DFT results

| formula | theory | remark | VBM of the film relative to the substrate [eV] | CBM of the film relative to the substrate [eV] |
|---|---|---|---|---|
| hexagonal cadmium sulfide (11-20) on AlInP2(100) [zincblende (110)] | r2SCAN+rVV10 with HSE06 band edges | - | -0.99 | -0.98 |
| silver zinc tin sulfide (110) on Cu2CdSiS4(010) | r2SCAN+rVV10 with HSE06 band edges | - | -0.33 | -1.36 |
| cubic strontium zirconate (110) on barium bismuthate (10-1) | r2SCAN+rVV10 with HSE06 band edges | - | -2.00 | 2.26 |
| calcium fluoride (111) on rhombohedral indium monoselenide (0001) | r2SCAN+rVV10 with HSE06 band edges | - | -3.58 | 4.79 |
| indium nitride (11-20) on AlInP2(100) [zincblende (110)] | r2SCAN+rVV10 with HSE06 band edges | - | -1.09 | -2.60 |
| indium arsenide (110) on sodium phosphide (0001) | r2SCAN+rVV10 with HSE06 band edges | - | 0.12 | -0.75 |
| I-42d ZnGeAs2(100) on F-43m BeTe(100), fit 2 | r2SCAN+rVV10 | not checked against measurements | 0.00 | -1.43 |
| potassium telluride (111) on Ba2ZrS4(001) | r2SCAN+rVV10 with HSE06 band edges | - | 0.00 | 1.42 |